Calculated properties

Compound  Symmetry  Case  Method  Remark  Result  lab value
ordered PbHf0.5Zr0.5O3  R3m  neutral Pb monovacancy (site 1 of 2), periodic cell with 30 atoms  DFT (PBEsol)  doubtful: the moment doesn't fit the electron count, so bands are partly filled on this k-mesh  calculated maximum bandgap in the neighbourhood of the Fermi energy 3.182 eV; calculated energy gap between occupied and unoccupied states 0.000 eV  -
ordered LaNiGa1.5Al0.5 (1 0 0)  Cmmm  8.5 Å thick  DFT (PBE)  -  E_surf 1.21 J/m2  -
diamond cubic Si (0 0 1)  Fd-3m  H-terminated 9.5 Å slab  HSE06@PBE  -  calculated smallest direct gap 1.958 eV  bulk Si (Fd-3m): smallest direct gap = 3.4 eV (298 K, at Γ)
AgYMg  P-62m  -  DFT (PBEsol)  -  formation energy from the elements -0.30 eV/atom  -